With DFT-r2SCAN, we obtain for Ta4CoAs (space group I422) a mean atoms-in-molecules (AIM) basin volume for Ta of 16.1 Å3, a mean atoms-in-molecules (AIM) basin volume for Co of 14.2 Å3 and a mean atoms-in-molecules (AIM) basin volume for As of 17.3 Å3.
Calculations on CaNiSi (space group P21/c) with DFT-r2SCAN yield an elastic stiffness constant C46 of -6.8 GPa.